monoclinic HfO2, Ti in an interstitial position, charge +1, spin 1/2, about Ci symmetry, nucleus: Ti with 6 O at 2.02 to 2.52 Å and 2 Hf at 2.51 Å, part of the defect and with the most spin / PBEsol on HSE06 geometries / site spin magnetisation (Voronoi-cell integration): 0.583 electrons
diamond cubic Si, Re in an interstitial position, charge 0, spin 1/2, about D2 symmetry, nucleus: Si with 4 Si at 2.32 to 2.39 Å and 1 Re at 2.45 Å, 2.45 Å from the atom with the most spin, mean of 4 alike / DD-PBE0 on HSE06 geometries (remark: sensitive to the k-mesh) / site spin magnetisation (Voronoi-cell integration): 0.076 electrons
4H-SiC, Cu-for-Si substitution, 4H polytype, charge -2, spin 1/2, on the hexagonal site of Si, about Cs symmetry, nucleus: C with 3 Si at 1.82 to 1.85 Å and 1 Cu at 2.01 Å, 2.01 Å from the atom with the most spin, mean of 2 alike / r2SCAN on HSE06 geometries / site spin magnetisation (Voronoi-cell integration): 0.195 electrons
quartz (SiO2) [No. 154], pair made of a Ge-for-Si substitution and an O vacancy defect, charge +1, spin 1/2, about C1 symmetry, nucleus: Si with 4 O at 1.58 to 1.81 Å, part of the defect, 4.37 Å from the atom with the most spin / r2SCAN on HSE06 geometries (remark: this charge is never the stable one) / site spin magnetisation (Voronoi-cell integration): 0.001 electrons